{"formula": "(2×1) Si(100) with F on every dimer atom, one each", "case": "etch step (*Ge)SiF3 + *Ge-F → *Ge + *Ge + SiF4(g) (SiF4 leaving, with a neighbour's F; once the site has reacted with 2 F2; Ge in place of two of the site's Si neighbours), surface area of 1.18 nm² per cell", "xc": "r2SCAN+rVV10", "remark": "not checked against measurements", "energy change of the surface reaction up to the adsorbed products, without desorption [eV]": -0.51}
{"formula": "Mo(110), with half a layer of O in threefold hollows (2×1)", "case": "surface Mo atom (bonded to O and 10 Mo, and to C of the adsorbate; 1.1 Å below the adsorbate-free surface's top heavy atom) beside intact adsorbed HfCp2Me2, coverage 0.89 per nm²", "xc": "r2SCAN+rVV10", "remark": "at best metastable, as a reacted form is lower", "Mo–O bond length [angstrom]": 2.09, "min. Mo-Mo bond distance [angstrom]": 2.58, "length of the longest molybdenum–molybdenum bond [angstrom]": 3.21, "d(Mo–C_ads) [angstrom]": 2.33}
{"formula": "Ge", "sg": "Fd-3m", "case": "in shear on (111) along [11-2], other stresses relaxed", "xc": "PBEsol", "true (Cauchy) shear stress when sheared by 21% [GPa]": 4.68, "true (Cauchy) shear stress when sheared by 24.5% [GPa]": 4.74, "true (Cauchy) shear stress when sheared by 28% [GPa]": 4.70, "true (Cauchy) shear stress when sheared by 31.5% [GPa]": 4.60}
{"formula": "initially bare cubic TaN(100), after adsorbing 5.2 Cl per nm²", "case": "reaction 1/2 Cl2(g) → Cl(surface), 0.77 nm² cell", "xc": "r2SCAN+rVV10", "remark": "not checked against measurements; r2SCAN+rVV10's magnetism here may be an artefact; the starting surface has a lower form", "mean energy of reaction for building up this coverage from zero [eV]": -3.01, "mean ΔE_rxn from 2.6 nm⁻² up to this coverage [eV]": -2.94}
{"formula": "InGaZnO4 quenched into the amorphous state at 3 K ps⁻¹", "case": "O atom (neighbours Ga at 1.94 Å (which has 5 O), Zn at 2.00 Å (4 O), Zn at 2.00 Å (4 O), Ga at 2.05 Å (4 O); 2.39 Å from the defect) at interstitial H (charge -1; as H on metal; nearest metals Ga at 1.7 Å, Zn at 1.9 Å, Ga at 2.4 Å, Ga at 2.6 Å and Ga at 3.2 Å)", "xc": "LAK ΔSCF on r2SCAN geometries", "remark": "not checked against measurements; a learned potential made the glass; usually not the lowest form at this charge; without the cell's charged background, about 0.2 eV higher per unit of positive charge", "O 1s chemical shift in binding energy, referenced to the average of all O sites in the defect-free film [eV]": -0.29}
{"formula": "fluorinated wurtzite ZnO(10-10), with 11.9 F per nm²", "case": "ligand transfer F* + HCOOH → HCOO* + HF, which hands HCOO to a top Zn atom (originally bonded to 4 F and 1 O), 1.34 nm² cell", "xc": "r2SCAN+rVV10", "remark": "the surface is metastable, as it has a lower form", "net Bader charge on the reacting F atom at the saddle point [e]": -0.76, "net Bader charge on the reacting H atom at the saddle point [e]": 0.68}
{"formula": "interstitial H near the Si0.75Ge0.25/Si(001) heterointerface, Si0.75Ge0.25 coherent with the Si substrate", "case": "1.3 Å into Si from interface 1, 2 Si bonds at q = +1, 1 Si bonds at q = -1", "xc": "HSE06", "remark": "one site in one model", "total spin magnetic moment (q = +1) [μ_B]": 0.00, "shortest bond length of the H atom, to Si, charge state +1 [angstrom]": 1.591, "intrinsic atomic orbital charge, H atom, q = +1 [e]": -0.14}
{"formula": "the gas-phase dissociative electron attachment e⁻ + iPr → C3H6 + H⁻", "case": "parent molecule: isopropyl radical", "xc": "B2GP-PLYP-D3(BJ)//ωB97X-D3(BJ)", "remark": "not checked against measurements", "thermochemical threshold E_th(0 K) [eV]": 1.01}
{"formula": "silanol-terminated SiO2 (α-cristobalite, (101) face) with 4.9 single ≡Si–OH sites per nm²", "case": "Hf atom (in Cl3HHfLaO2; bonded to O and 3 Cl, and to O of the surface) of the adsorbed product of the step La-O-H* + HfCl4 → La-O-HfCl3* + HCl (earlier: LaCp3 binds at O-H and loses Cp as CpH, then H2O replaces the grafted group's Cp with OH, releasing CpH (twice)), 0.61 nm⁻² coverage", "xc": "r2SCAN on r2SCAN+rVV10 geometries", "remark": "the product may have lower forms; less sure, as electrons probably drifted into a level that the hole pulls down", "Bader charge on Hf in the core-hole state, including the charge of the hole [e]": 2.48, "change in adsorbate Bader electron population from the ground state to the core-hole state (overestimates electron transfer)": 0.14}
{"formula": "H⁻ production by DEA to gas-phase TaO2H with TaO2 as the neutral fragment", "xc": "B2GP-PLYP-D3(BJ)//ωB97X-D3(BJ)", "remark": "not checked against measurements", "thermochemical threshold E_th(0 K) [eV]": 2.42}
{"formula": "the aqueous cleavage of the Si-Si bond of SiH2(OH)-SiH2PH2 (a cluster model of phosphorus-doped silicon) by F⁻", "case": "3 further explicit waters, etchant at 1 mol/L, associative path", "xc": "PBE0-D3(BJ)/SMD//B3LYP-D4", "remark": "this method missed its lab check", "Gibbs free energy of the reactant complex relative to the separated reactants at 25 °C [kJ mol⁻¹]": 16.5, "first transition-state free energy referenced to the reactants at infinite separation (silicon–fluorine bond formation, 25 °C) [kJ mol⁻¹]": 55.9, "Gibbs free energy of the first intermediate (adduct) relative to the separated reactants at 25 °C [kJ mol⁻¹]": 36.6, "G_rel of the second TS (Si–Si bond rupture, 25 °C, zero at the isolated reactants) [kJ mol⁻¹]": 53.4, "free energy of intermediate 2, with the bond cleaved and a new group on the centre, relative to the isolated reactants at 25 °C [kJ mol⁻¹]": 45.6, "Gibbs energy ΔG of transition state 3 (hydrogen transfer step) with respect to infinitely separated reactants at 25 °C [kJ mol⁻¹]": 44.8}
{"formula": "one-third dissociated H2S monolayer on zinc-blende ZnS(110) (one molecule per surface Zn, fragments SH and H)", "case": "band of the torsion of SH bonded to Zn (mixed with the torsion of SH2 bonded to Zn; the lower in wavenumber of 2 such; one mode per cell), in-plane cell area of 1.2 nm²", "xc": "r2SCAN+rVV10", "harmonic frequency [cm⁻¹]": 427, "harmonic vibrational frequency upon H-to-D isotopic substitution [cm⁻¹]": 312}
{"formula": "atomic F adsorbed on hydroxylated monoclinic HfO2(-111), with 2.3 terminal OH, 2.3 bridging OH and 2.3 H2O per nm²", "case": "adsorbate density 0.76 nm^-2", "xc": "HSE06-D3//r2SCAN+rVV10", "remark": "not checked against measurements", "E_ad (negative values indicate attraction to the surface) [eV]": -2.36, "adsorption energy using one-half the total energy of free F2 as the zero [eV]": -1.58}
{"formula": "(111) facet of In2O3 in the bixbyite structure, hydroxylated to 3.4 bridging OH per nm²", "case": "surface O atom (bonded to 2 In, and to Hf of the adsorbate; 0.3 Å below the adsorbate-free surface's top heavy atom) beside the adsorbed product of the step O-H* + HfCl4 → O-HfCl3* + HCl, 0.56 nm⁻² coverage", "xc": "PBEsol ΔSCF on r2SCAN+rVV10 geometries", "remark": "its lab check passed, but had no case like this; the product may have lower forms", "O 1s XPS binding energy referred to the vacuum level of the surface before adsorption and calibrated to a single measured peak [eV]": 534.84, "ΔE_B(O 1s) relative to the substrate line [eV]": 0.78}
{"formula": "*SiClI3 → *SiI3 + *Cl on Mo3Si(110) (Si-terminated)", "xc": "optB88-vdW//rev-vdW-DF2", "remark": "the same calculation in rev-vdW-DF2 missed its lab check; only an estimate, as no saddle converged; further bonds break past the saddle", "energy barrier for the surface reaction from the adsorbed initial state [eV]": 0.56, "E_a,app (from the gas-phase reactant) [eV]": -1.88}
{"formula": "CF3C(O)2CHC(CF3)O on Ir(211)", "xc": "r2SCAN+rVV10//rev-vdW-DF2", "remark": "the same calculation in rev-vdW-DF2 missed its lab check", "E_f (vs. H2O(g), CH4(g), HF(g), H2(g)) [eV]": 8.82}
{"formula": "gas-phase dissociative electron attachment e⁻ + GaMe(NH2)2 → GaMe(NH2)⁻ + NH2", "xc": "r2SCAN-D4//ωB97X-D3(BJ)", "remark": "not checked against measurements", "thermochemical threshold E_th(0 K) [eV]": 2.57}
{"formula": "a 5-layer stack of MoS2 in AbA BcB CaC BcB CbC stacking", "case": "sites lettered from the bottom, anions in capitals", "xc": "rev-vdW-DF2 with spin-orbit coupling", "remark": "not checked against measurements", "valence-band maximum (VBM) at Γ vs. vacuum above the slab [eV]": -5.499, "layer-projected weight of the valence band maximum (VBM) on layer 1 from the bottom [%]": 4, "layer-projected weight of the valence band maximum (VBM) on layer 2 from the bottom [%]": 25, "layer-projected weight of the valence band maximum (VBM) on layer 3 from the bottom [%]": 45, "layer-projected weight of the valence band maximum (VBM) on layer 4 from the bottom [%]": 23, "layer-projected weight of the valence band maximum (VBM) on layer 5 from the bottom [%]": 4}
{"formula": "adsorbate-free Cu2O(111)", "case": "ordered monolayer of the carboxylic acid C13H26O2 (R-COOH → RCOO* + H*, R = dodecyl, H* on a surface anion), 4.84 molecules/nm², 3 per cell", "xc": "rev-vdW-DF2", "remark": "this kind of calculation missed its lab check; such tilts were far too large; a non-stoichiometric surface may be more stable; not every molecule is bonded to the surface; protons moved, so the layer isn't quite the equation's product; includes a rearrangement of the surface", "mean polar angle of the tail axes w.r.t. the surface normal [degrees]": 36}
{"formula": "rutile SnO2", "sg": "P42/mnm", "case": "Nb on Sn's site next to a vacancy of Sn, charge -3", "xc": "r2SCAN", "average Bader charge of 2 Sn atoms 4.6 Å from the defect center [e]": 2.56, "Bader effective charge of an individual Sn atom at a distance of 4.9 Å from the defect center [e]": 2.56}
{"formula": "clean copper (111) surface", "case": "reaction PhPO3H2 → C6H6O3P* + H* (by O-H scission; PhPO3H2 = phenylphosphonic acid), A = 0.88 nm² per cell", "xc": "r2SCAN+rVV10", "remark": "not checked against measurements", "reaction energy with the products still adsorbed, referenced to the separated reactants [eV]": -2.00}
{"formula": "InAs(110) surface without adsorbates", "case": "reaction Be (adatom) + In (top layer) → Be (top layer) + In (adatom) (an adatom's exchange into the top layer), A = 1.57 nm² per surface cell", "xc": "transition-state theory on ωB97M-V//r2SCAN+rVV10", "remark": "not checked against measurements", "decadic logarithm of the kinetic constant for passing over the barrier, k in s⁻¹, at 400 °C": 9.2, "decadic logarithm of the kinetic constant for passing over the barrier, k in s⁻¹, at 550 °C": 9.8, "decadic logarithm of the kinetic constant for passing over the barrier, k in s⁻¹, at 700 °C": 10.3}
{"formula": "interstitial hydrogen near the SiO2/Si(110) heterointerface", "case": "7.5 Å into Si from interface 2, 2 Si bonds at q = +1, 1 Si bonds at q = -1", "xc": "TASK", "remark": "one site in one model; a metastable level in HSE06; the same calculation in HSE06 missed its lab check", "ε(+1/0) − E_VBM, Si [eV]": 0.73, "ε(0/-1) − E_VBM, Si [eV]": 0.51}
{"formula": "Pt(MeCp)Me3 adsorbed on bare TiN(111), ending in Ti", "case": "coverage 1.08 per nm², intact", "xc": "r2SCAN+rVV10", "remark": "this method missed its lab check; partly dissociated, with a bond stretched by over 18%; the slab's magnetism is unchecked; the slab's magnetism is probably much exaggerated; at best metastable, as a reacted form is lower in r2SCAN+rVV10", "E_ad (negative values indicate attraction to the surface) [eV]": -2.78}
{"formula": "rutile TiO2 with 2 Ti replaced by Al and 1 oxygen vacancy in a supercell of 16 formula units", "case": "most stable configuration found, (101)-oriented film, +2% in-plane biaxial strain, P1 symmetry, axes of the ideal rutile cell, monodomain at 0 K and fixed strain", "xc": "r2SCAN+rVV10 with PBEsol's Born charges and ε∞", "remark": "this method missed its lab check; the rutile cell can't hold a distortion that may lower it; for one orientation of the dopants; the cell is polar, so this may be a frozen ferroelectric's response; undoped rutile TiO2 comes out much too soft", "mean zero-frequency dielectric permittivity ε(0)": 118, "static dielectric constant ε_s normal to the film plane": 164, "ε_s along a": 84.5, "static dielectric tensor component ε_bb": 92.8, "static dielectric tensor component ε_cc": 177}
{"formula": "the gas-phase dissociative electron attachment e⁻ + Ga(CF3) → Ga⁻ + CF3", "xc": "B2GP-PLYP-D3(BJ)//ωB97X-D3(BJ)", "remark": "not checked against measurements; an atom's spin-orbit lowering may be too small", "thermochemical threshold E_th(0 K) [eV]": 2.58}
{"formula": "reaction Si3H8* + Cl* → SiH3SiH2SiH2* + HCl* on Si-terminated C54-TiSi2(111)", "xc": "harmonic transition-state theory on r2SCAN+rVV10//rev-vdW-DF2", "remark": "the same calculation in rev-vdW-DF2 missed its lab check on barriers", "200 °C forward rate constant per site at unit coverages, log10(k/s⁻¹)": -0.6, "300 °C forward rate constant per site at unit coverages, log10(k/s⁻¹)": 1.8, "400 °C forward rate constant per site at unit coverages, log10(k/s⁻¹)": 3.5, "log10(k_rev/s⁻¹) at 300 °C, per site at unit coverages": 6.6}
{"formula": "*CH3CHO → *CH3CO + *H on the Ni/Si-terminated NiSi(111) facet", "xc": "RPBE//rev-vdW-DF2", "remark": "not checked against measurements", "ΔE_rxn (species adsorbed separately) [eV]": -0.05}
{"formula": "cleavage of the Mo–O bond by aqueous H2PO4⁻ in the MoO2(OH)-OMoO2OH cluster model of MoO3", "case": "3 additional explicit water molecules, 1 M etchant, pathway in which the metal first binds the incoming group", "xc": "ωB97M-V/SMD//B3LYP-D4", "remark": "this method missed its lab check; the vibrations don't confirm a saddle; the metal has fewer neighbors than in many solids, so may react far more easily than its film; the metal may hold too few waters; ωB97M-V's barriers on metals are below measured ones; forms with a further bridge, which can be much lower, were left out", "gas-phase electronic contribution to the activation free energy at 25 °C [kJ mol⁻¹]": 61.5, "implicit solvation contribution to the free energy barrier at 25 °C [kJ mol⁻¹]": -15.4, "vibrational zero-point term in the activation Gibbs energy at T = 25 °C [kJ mol⁻¹]": -11.4, "thermal contribution to the activation enthalpy (excluding zero-point energy) at 25 °C [kJ mol⁻¹]": -0.6, "entropic contribution (−TΔS‡) to the Gibbs free energy of activation at 25 °C [kJ mol⁻¹]": 0.8}
{"formula": "one germanium atom replacing titanium at a lattice site 1.3 Å below the terminating aluminum layer of the gamma-phase TiAl (110) surface", "case": "indices in the basis of the four-atom cell's lattice vectors", "xc": "rev-vdW-DF2", "remark": "this method missed its lab check on pure metals", "substitution energy of Ge for Ti relative to bulk Ge and bulk Ti [eV]": -0.24, "E_segr from a like site at 4.2 Å depth to this site (negative if exothermic) [eV]": -0.35}
{"formula": "second intermediate in the aqueous cleavage of the Si-O bond of Si(OH)3-OH by NH2OH (by its O)", "case": "3 further explicit waters, etchant at 1 mol/L, associative path; at this point: adduct", "xc": "ωB97M-V/SMD//B3LYP-D4", "Wiberg bond index of the Si–O bond to the leaving group": 0.38, "charge of the central Si in Knizia's intrinsic atomic orbital scheme [e]": 1.88, "IAO partial charge of the leaving oxygen atom [e]": -0.70}
{"formula": "Al3Sc (scandium trialuminide)", "sg": "Pm-3m, #221", "case": "vacancy-assisted copper migration, at an Al lattice site with a paired Al vacancy, rich limits bounded by the pure elements or by spontaneously forming vacancies, no competing compounds included", "xc": "PBEsol on r2SCAN geometries", "remark": "the same calculation in r2SCAN missed its lab check; diffusion in real samples may be far faster", "activation energy for diffusion including vacancy formation in the aluminum-rich limit [eV]": 2.76, "activation energy for diffusion including vacancy formation in the scandium-rich limit [eV]": 2.13}